Calculated properties

- CrIrTe in Cmcm, no. 63, shear strain of +2.4% between the [010] and [001] directions: HSE06+D3(BJ) density of states within about 0.2 eV of the Fermi level 0.226 states/eV per atom, energy relative to the unstrained cell 1.925 meV/atom, shear stress 1.430 GPa
- Cu2Al2SeSTe2 in C2: r²SCAN density 4.832 g/cm³, mean distance to the nearest neighbour 2.391 Å, lattice constant a 12.69 Å, lattice constant b 5.762 Å, lattice constant c 5.757 Å, β of the conventional cell 116.7 °